compound & space group & functional & result & experiment \\
\hline
Sr5Pd2Ge & I4/mcm & r2SCAN & magnetic moment 0.0 μ_B/atom & - \\
calcium iridium nitride (Ca$_3$IrN$_3$) & No. 63 & HSE06 & calculated band gap 0.4 eV & - \\
ZnGa3Al & P-1 & r2SCAN & elastic stiffness constant C$_{24}$ 5.8 GPa; elastic stiffness constant C$_{25}$ -2.1 GPa; elastic stiffness constant C$_{26}$ -9.2 GPa; elastic stiffness constant C$_{34}$ 18.1 GPa; elastic stiffness constant C$_{35}$ -3.0 GPa; elastic stiffness constant C$_{36}$ 0.2 GPa & - \\
InO$_4$Sb & No. 65 & r2SCAN & volume per atom 12 A^3/atom & - \\
filled skutterudite CeFe₄As₁₂ & - & r2SCAN & maximum arsenic nuclear quadrupole resonance (NQR) frequency 57.3 MHz & - \\
SrYCu2O5 & P4/mmm & r2SCAN & heat of formation -2.1 eV per atom & - \\
C13H23BN2 & P21 & r2SCAN+rVV10 & C 2p electron count per atom (filled states) 3.0; carbon 2p band centre (filled states only, valence band top at zero) -4.76 eV; H 1s electron count per atom (filled states) 0.7; hydrogen 1s band centre (filled states only, valence band top at zero) -5.18 eV; B 2p electron count per atom (filled states) 2.3; boron 2p band centre (filled states only, valence band top at zero) -2.30 eV & - \\
BrClV & No. 156 & r2SCAN+U+rVV10 & magnetic moment 0.0 μ_B/atom & - \\
Rb2Be2Si2O7 & Pnn2 & r2SCAN & elastic shear modulus 23.7 GPa; Young modulus 62.1 GPa; ν 0.31; calculated density 3.11 g/cm3; B 49.9 GPa; universal elastic anisotropy index 6.3 & density 3.2 g/cm³ (single crystal) \\
AsO$_3$Y & No. 11 & r2SCAN & volume per atom 13 A^3/atom & - \\
Hf$_6$ZnIn$_5$ intermetallic & No. 65 & r2SCAN & optical dielectric constant (real part, 633 nm) 3.7; imaginary dielectric function ε$_2$(633 nm) 16 & - \\
Al$_2$B$_2$Na$_2$O$_7$ & No. 9 & r2SCAN & heat of formation -2.8 eV per atom & - \\
CuFeSe2 & P-42m & r2SCAN & ratio of bulk modulus to shear modulus 1.91; longitudinal elastic wave velocity (v$_l$) 3.52 km/s; sound velocity v$_T$ (shear mode) 1.96 km/s; Debye velocity 2.18 km/s; θ$_D$ 236 K; κ$_{ph}$,min 0.55 W/(m·K) & - \\
strontium iodide (SrI$_2$) & No. 61 & HSE06 & calculated lowest direct bandgap 4.94 eV; calculated band-gap energy (incl. SOC) 4.59 eV; calculated E$_g$^dir (with SOC) 4.59 eV & - \\
Nb$_2$RuPd intermetallic & No. 123 & r2SCAN & hyperbolic bandwidth 0.00 eV; mean imaginary dielectric constant ε₂ due to interband transitions at wavelengths of 800 to 2500 nm 35 & - \\
Ca6Ag5Al & Immm & r2SCAN & PDOS(E$_F$) of calcium 3d orbitals per eV per atom of Ca 0.61; PDOS(E$_F$) of silver 4d orbitals per eV per atom of Ag 0.032; PDOS(E$_F$) of aluminum 3p orbitals per eV per atom of Al 0.87 & - \\